DFT results

Crystal  Space group  System  Functional  Remark  Result
AlInS3  R3c  +2% biaxial strain in the (0001) plane, other dimensions held  PBEsol  -  lowest zone-centre optic mode frequency (negative when imaginary) 83.96 cm-1; average high-frequency dielectric constant 8.496; zero-frequency electronic refractive index (directional average) 2.915
In2AuPd11Sc2  I4/mmm  -  PET-OMat-S (machine-learned potential)  -  lowest zone-centre optic mode frequency (negative when imaginary) 71.20 cm-1
In4Fe3Mn  P4/mmm  -  LDA  doubtful: it relaxed to a cell whose proportions differ from the given one's by over 8%  lowest zone-centre optic mode frequency (negative when imaginary) 74.89 cm-1
NbHf2Si2Ge  Cmmm  -  PBEsol  -  lowest zone-centre optic mode frequency (negative when imaginary) 23.83 cm-1
Au3Nb  Pmmn  -  HSE06  -  lowest zone-centre optic mode frequency (negative when imaginary) 60.09 cm-1
Hf2CSb  P63/mmc  -  PBEsol  -  lowest zone-centre optic mode frequency (negative when imaginary) 59.12 cm-1
HfIn5N6  C2/m  -  PET-OMat-S (machine-learned potential)  -  lowest zone-centre optic mode frequency (negative when imaginary) 69.28 cm-1
Li2CN2  I4/mmm  -  PBEsol  -  lowest zone-centre optic mode frequency (negative when imaginary) 282.7 cm-1; average high-frequency dielectric constant 2.763; zero-frequency electronic refractive index (directional average) 1.662; extraordinary minus ordinary refractive index 0.452
Cd3BeMg2S6  P3m1  -  PET-OMat-S (machine-learned potential)  -  lowest zone-centre optic mode frequency (negative when imaginary) 29.30 cm-1
CaMg6Lu  P-6m2  -  r2SCAN  -  lowest zone-centre optic mode frequency (negative when imaginary) 61.79 cm-1
Pb2Rb2PAs  P3m1  -  PBEsol  -  lowest zone-centre optic mode frequency (negative when imaginary) 27.82 cm-1
PtPd6Au  P4/mmm  -  PET-OMat-S (machine-learned potential)  -  lowest zone-centre optic mode frequency (negative when imaginary) 78.83 cm-1
Sn3Rh6SrP  P-6m2  -  PET-OMAD-S (machine-learned potential)  -  lowest zone-centre optic mode frequency (negative when imaginary) 85.87 cm-1
DyMoO4  I41/amd  -  MACE-MPA-0 (machine-learned potential)  -  lowest zone-centre optic mode frequency (negative when imaginary) 52.63 cm-1
Ca2Cu2PAs  P-6m2  -  PET-MAD-S 1.6 (machine-learned potential)  -  lowest zone-centre optic mode frequency (negative when imaginary) 91.53 cm-1
Pb3Rb2Te5  C2/m  -  PET-MAD-S 1.6 (machine-learned potential)  -  lowest zone-centre optic mode frequency (negative when imaginary) 24.38 cm-1
Ag5SbO4Te  P4/nmm  -  SevenNet-l3i5 (machine-learned potential)  -  lowest zone-centre optic mode frequency (negative when imaginary) 18.79 cm-1
WS2  -  sheet, +0.5% biaxial strain in its plane  WC  -  lowest zone-centre optic mode frequency (negative when imaginary) 291.3 cm-1
HfCr4Zn3  P4/mmm  -  PET-OMat-S (machine-learned potential)  not the ground state  lowest zone-centre optic mode frequency (negative when imaginary) 76.19 cm-1
CoRu5W2  Amm2  -  HSE06  -  lowest zone-centre optic mode frequency (negative when imaginary) 101.5 cm-1
MoAlZrN3  I4mm  -  MACE-MPA-0 (machine-learned potential)  -  lowest zone-centre optic mode frequency (negative when imaginary) -29.50 cm-1
CdZn5S5Se  P3m1  -  PBEsol  -  lowest zone-centre optic mode frequency (negative when imaginary) 30.50 cm-1
Cu7Fe  I4/mmm  -  PBEsol  -  lowest zone-centre optic mode frequency (negative when imaginary) 134.4 cm-1
AlCuAgMn  F-43m  -  MACE-MPA-0 (machine-learned potential)  -  lowest zone-centre optic mode frequency (negative when imaginary) 110.9 cm-1
AlPd7Ge2  I4/mmm  -  PET-OMat-S (machine-learned potential)  -  lowest zone-centre optic mode frequency (negative when imaginary) 74.35 cm-1
Fe2Pb3O4Cl2  I4/mmm  -  PBEsol  -  lowest zone-centre optic mode frequency (negative when imaginary) 37.92 cm-1
Ru8Pd  I4/mmm  -  HSE06  -  lowest zone-centre optic mode frequency (negative when imaginary) 116.5 cm-1
epsilon-FeSi  P213  -  PBEsol  -  lowest zone-centre optic mode frequency (negative when imaginary) 212.6 cm-1
Cu3MoTi3  R3m  -  SevenNet-0 (machine-learned potential)  doubtful: it relaxed to a cell whose proportions differ from the given one's by over 8%  lowest zone-centre optic mode frequency (negative when imaginary) 28.32 cm-1
Ta5WRu4  P4/mmm  -  PET-OMat-S (machine-learned potential)  -  lowest zone-centre optic mode frequency (negative when imaginary) 45.63 cm-1
BiLiO3  R3c  -  PBEsol  -  lowest zone-centre optic mode frequency (negative when imaginary) 153.3 cm-1
NiMo3W2  Pmmm  -  PBEsol  -  lowest zone-centre optic mode frequency (negative when imaginary) -90.58 cm-1